formula & space group & system & lab value & method & theoretical bandgap energy [eV] \\
\hline
CsF₅Pb₂ & I4/mmm, No. 139 & - & - & GGA-PBEsol & 3.6 \\
As₃S₄SbTe₂ & Cm, No. 8 & - & - & HSE & 1.1 \\
AuCuI₆K₂ & I4/mmm, No. 139 & - & - & HSE & 1.1 \\
MnCo2Al3 & P4/mmm & - & - & AM05 & 0.0 \\
CrF6 & R-3 & - & - & r2SCAN50 & 6.2 \\
gamma-InSe & R3m & +2.4% biaxial strain in the (10-10) plane, other dimensions held & unstrained InSe (γ, R3m): band gap = 1.26 eV (single crystal, 300 K, direct) & HSE06+D3 & 1.2 \\
SeTe₅Y₄ & C2/m, No. 12 & -2.4% biaxial strain in the (010) plane & - & SG4 & 0.0 \\
BaPd₂Sb₂ & I4/mmm, No. 139 & +3.6% uniaxial strain along [100] & - & PBEsol+DMFT & 0.0 \\
O₈SSeTe₂ & Cm, No. 8 & +1% uniaxial strain along [010] & - & GLLB-SC & 4.7 \\
MgO₆Sc₂Si & R3̄, No. 148 & - & - & mBJ & 5.9 \\
CTaTi₂ & P6₃/mmc, No. 194 & at 10 GPa & - & MGGAC & 0.0 \\
GaI₄Na₃ & I4/mmm, No. 139 & -1.5% uniaxial strain along [110] & - & HSE & 2.7 \\